First-principles data

1. H interstitial in an amorphous Sn-Zn mixed oxide (Sn:Zn = 1:1 by moles of metal), simulation cell of 155 atoms, sample ID 2: DD-PBE0 + transition-state theory with r²SCAN prefactors (remark: a learned potential made the glass; the activation energy is too high, to judge by measurements on In-Ga-Zn oxides) activation energy of the defect's diffusivity (charge +1, 100 to 400 °C) 1.11 eV, log10 of the diffusivity's Arrhenius prefactor in cm²/s (charge +1, 100 to 400 °C) -2.2